Computed values

glassy InGaZnO$_4$, O atom (bonded to 1 In, 2 Ga and 1 Zn; 3.65 Å from the defect) at interstitial H (charge +1; as a hydroxyl; nearest metals In at 2.4 Å, In at 2.6 Å, Ga at 2.9 Å, In at 3.0 Å and Ga at 3.1 Å) | r2SCAN (remark: not checked against measurements; a learned potential made the glass; without the cell's charged background, about 0.2 eV higher per unit of positive charge; with the core hole its sign may differ) | initial-state O 1s binding-energy shift (relative to its element's mean in the defect-free film): 0.41 eV | initial-state O 1s binding-energy shift (relative to the same atom without the defect): 0.13 eV